Simulation summary

triclinic Sn4Si2Se3S5 (space group P1) | G0W0@r²SCAN (with r²SCAN's spin-orbit coupling added) | minimum vertical band gap from one-shot GW with spin-orbit coupling 2.54 eV | computed energy of the minimum direct gap above Eg in G₀W₀ with SO coupling 0.09 eV
tetragonal PbTa2O6 (lead tantalum oxide) (space group P4/mmm) | G0W0@r²SCAN (with r²SCAN's spin-orbit coupling added) | minimum vertical band gap from one-shot GW with spin-orbit coupling 4.25 eV | computed energy of the minimum direct gap above Eg in G₀W₀ with SO coupling 0.53 eV
rhombohedral ScH3 (scandium hydride) (space group R-3c) | G0W0@r²SCAN | minimum vertical band gap from one-shot GW with spin-orbit coupling 2.97 eV | computed energy of the minimum direct gap above Eg in G₀W₀ with SO coupling 0.00 eV
cubic PtSnS (platinum tin sulfide) (space group P2_13) | G0W0@r²SCAN (with r²SCAN's spin-orbit coupling added) | minimum vertical band gap from one-shot GW with spin-orbit coupling 1.41 eV | computed energy of the minimum direct gap above Eg in G₀W₀ with SO coupling 0.28 eV
ScNb3O6 (space group P6322) | G0W0@r²SCAN (with r²SCAN's spin-orbit coupling added) | minimum vertical band gap from one-shot GW with spin-orbit coupling 2.07 eV | computed energy of the minimum direct gap above Eg in G₀W₀ with SO coupling 0.00 eV
BiMgCdAlTe2 (space group R3m) | G0W0@r²SCAN (with r²SCAN's spin-orbit coupling added) | minimum vertical band gap from one-shot GW with spin-orbit coupling 0.62 eV | computed energy of the minimum direct gap above Eg in G₀W₀ with SO coupling 0.00 eV
PtHfS4 (space group P2/m) | G0W0@r²SCAN (with r²SCAN's spin-orbit coupling added) | minimum vertical band gap from one-shot GW with spin-orbit coupling 1.89 eV | computed energy of the minimum direct gap above Eg in G₀W₀ with SO coupling 0.26 eV
orthorhombic Mg2GeO4 (space group Imma) | G0W0@r²SCAN (with r²SCAN's spin-orbit coupling added) | minimum vertical band gap from one-shot GW with spin-orbit coupling 6.22 eV | computed energy of the minimum direct gap above Eg in G₀W₀ with SO coupling 0.15 eV
monoclinic HfNbONS2 (space group P2_1) | G0W0@r²SCAN (with r²SCAN's spin-orbit coupling added) | minimum vertical band gap from one-shot GW with spin-orbit coupling 2.54 eV | computed energy of the minimum direct gap above Eg in G₀W₀ with SO coupling 0.14 eV
hexagonal MoSiN4 (space group P-6m2) | G0W0@r²SCAN (with r²SCAN's spin-orbit coupling added) | minimum vertical band gap from one-shot GW with spin-orbit coupling 2.57 eV | computed energy of the minimum direct gap above Eg in G₀W₀ with SO coupling 0.64 eV
monoclinic Ge4Si5O18 (space group C2/c) | G0W0@r²SCAN (with r²SCAN's spin-orbit coupling added) | minimum vertical band gap from one-shot GW with spin-orbit coupling 7.68 eV | computed energy of the minimum direct gap above Eg in G₀W₀ with SO coupling 0.05 eV
trigonal Bi2Mg4O9 (bismuth magnesium oxide) (space group P-3c1) | G0W0@r²SCAN (with r²SCAN's spin-orbit coupling added) | minimum vertical band gap from one-shot GW with spin-orbit coupling 3.40 eV | computed energy of the minimum direct gap above Eg in G₀W₀ with SO coupling 0.04 eV
rhombohedral BiPSe3 (space group R3c) | G0W0@r²SCAN (with r²SCAN's spin-orbit coupling added) | minimum vertical band gap from one-shot GW with spin-orbit coupling 1.05 eV | computed energy of the minimum direct gap above Eg in G₀W₀ with SO coupling 0.09 eV
AlSiCN (space group P3m1) | G0W0@r²SCAN | minimum vertical band gap from one-shot GW with spin-orbit coupling 5.86 eV | computed energy of the minimum direct gap above Eg in G₀W₀ with SO coupling 0.94 eV
kappa-Ga2O3 (space group Pna21) | G0W0@r²SCAN (with r²SCAN's spin-orbit coupling added) | minimum vertical band gap from one-shot GW with spin-orbit coupling 4.96 eV | computed energy of the minimum direct gap above Eg in G₀W₀ with SO coupling 0.00 eV
triclinic La3CI6 (space group P-1) | G0W0@r²SCAN (with r²SCAN's spin-orbit coupling added) | minimum vertical band gap from one-shot GW with spin-orbit coupling 1.42 eV | computed energy of the minimum direct gap above Eg in G₀W₀ with SO coupling 0.00 eV